First-principles data

Hf$_2$TiRu [P4/mmm] (under biaxial strain of -1.5% in the (001) plane) was studied in r2SCAN, where its lattice constant a equals 3.175 Å, its lattice constant c equals 7.139 Å, its density equals 11.67 g/cm³, its mean distance to the nearest neighbour equals 2.820 Å, its shortest distance from Hf to its first shell of neighbours equals 2.770 Å and its longest distance from Hf to its first shell of neighbours equals 3.243 Å.
K$_4$Na$_2$AsBi [P$\bar{6}$m2] was studied in PBEsol, where its energy of formation equals -0.38 eV/atom.
Ti$_3$Ni$_2$AgAl$_{15}$ [Cm] was studied in PBEsol, where its density of states within about 0.4 eV of the Fermi level equals 0.515 states/eV per atom.
TiMoS2Te2 [P-6m2] was studied in vdW-DF-cx, where its density of states within about 0.2 eV of the Fermi level equals 0.826 states/eV per atom.